Computed values

## 4-atom Al cluster on the clean buckled-dimer Ge(100)-p(2×2) surface, lowest-energy structure found, unreacted with the surface
HSE06+D3(BJ)//r2SCAN+rVV10 results
remark: the same calculation in r2SCAN+rVV10 missed its lab check; the intact adatom is only metastable
Eb = [n E_adatom/slab − E_cluster/slab − (n − 1) E_slab]/n: 0.52 eV

## sapphire (aluminum(III) oxide), Mg_{Al}–Y_{Al}, charge 0, spin 1/2, about C1 symmetry, nucleus: O with 3 Al at 1.87 to 1.97 Å and 1 Mg at 2.30 Å, with the most spin
r2SCAN on HSE06 geometries results
¹⁷O quadrupole coupling constant: -8.30 MHz
Voronoi spin population of the atom: 0.530 electrons